Calculated properties

Calculations on Mn2Ge3O8 (C2/m, No. 12) with r2SCAN+U yield a calculated density of 5.43 g/cm³ and an E_compound − E_competing phases of 4 meV atom⁻¹.
With r2SCAN meta-GGA, we obtain for Cu3KSb2 (C2/m, No. 12) a calculated density of 5.99 g/cm³, an E_compound − E_competing phases of 45 meV atom⁻¹, a cohesive energy per atom of 3.09 eV/atom and a total density of states (TDOS) at EF of 0.34 per eV per atom.
With r2SCAN meta-GGA, we obtain for Mo8Eu4BaCs3O32 (F222, No. 22) a calculated density of 5.21 g/cm³, an E_compound − E_competing phases of -8 meV atom⁻¹, a cohesive energy per atom of 5.67 eV/atom and a total density of states (TDOS) at EF of 0.32 per eV per atom.
With B3LYP, we obtain for Mg31CaGe16 (I-43m, No. 217) a calculated density of 3.04 g/cm³ and an E_compound − E_competing phases of 9 meV atom⁻¹.
With r2SCAN meta-GGA, we obtain for Al6NbZr (P4/mmm, No. 123) a calculated density of 4.33 g/cm³, an E_compound − E_competing phases of 22 meV atom⁻¹, a cohesive energy per atom of 4.69 eV/atom and a total density of states (TDOS) at EF of 0.22 per eV per atom.
With HSE06 hybrid DFT, we obtain for Zn7Ni8CrO16 (C2/m) a calculated density of 6.75 g/cm³ and an E_compound − E_competing phases of 113 meV atom⁻¹.
Calculations on CuY3Ge3 (C2/m, No. 12) with r2SCAN meta-GGA yield a calculated density of 6.21 g/cm³, an E_compound − E_competing phases of 32 meV atom⁻¹, a cohesive energy per atom of 4.84 eV/atom and a total density of states (TDOS) at EF of 0.34 per eV per atom.
With r2SCAN meta-GGA, we obtain for alpha-vanadia a calculated density of 3.39 g/cm³, an E_compound − E_competing phases of 12 meV atom⁻¹ and a cohesive energy per atom of 5.83 eV/atom. Experiment gives it a density of 3.357 g/cm³ (rhombic, 291 K) and a cohesive energy of 5.6292 eV per atom (0 K).
With r2SCAN+rVV10, we obtain for TbIrIn (P-62m) a calculated density of 12.30 g/cm³, an E_compound − E_competing phases of -8 meV atom⁻¹ and a total density of states (TDOS) at EF of 0.61 per eV per atom.
With r2SCAN meta-GGA, we obtain for Zn15MoO16 (Cm) a calculated density of 5.71 g/cm³, an E_compound − E_competing phases of 102 meV atom⁻¹, a cohesive energy per atom of 3.82 eV/atom and a total density of states (TDOS) at EF of 0.04 per eV per atom.
With r2SCAN meta-GGA, we obtain for L12 Cu3Al (Pm-3m) a calculated density of 7.48 g/cm³, an E_compound − E_competing phases of 11 meV atom⁻¹, a cohesive energy per atom of 4.01 eV/atom and a total density of states (TDOS) at EF of 0.28 per eV per atom.
With r2SCAN+rVV10, we obtain for CuRh2Ti (Fm-3m, No. 225) a calculated density of 9.81 g/cm³, an E_compound − E_competing phases of 25 meV atom⁻¹, a cohesive energy per atom of 5.73 eV/atom and a total density of states (TDOS) at EF of 0.90 per eV per atom.
Calculations on colquiriite-type GaCaLiF6 with r2SCAN meta-GGA yield a calculated density of 3.53 g/cm³, an E_compound − E_competing phases of -20 meV atom⁻¹ and a cohesive energy per atom of 4.75 eV/atom.
Calculations on V5RbSe8 (C2/m, No. 12) with r2SCAN+rVV10 yield a calculated density of 5.47 g/cm³, an E_compound − E_competing phases of -3 meV atom⁻¹, a cohesive energy per atom of 4.44 eV/atom and a total density of states (TDOS) at EF of 0.21 per eV per atom.
With r2SCAN meta-GGA, we obtain for Mg3Nb2O8 (C2/c) a calculated density of 4.48 g/cm³, an E_compound − E_competing phases of 29 meV atom⁻¹ and a cohesive energy per atom of 6.10 eV/atom.
Calculations on As2TeSe2 (P21/c, No. 14) with r2SCAN meta-GGA yield a calculated density of 4.88 g/cm³, an E_compound − E_competing phases of -3 meV atom⁻¹ and a cohesive energy per atom of 2.71 eV/atom.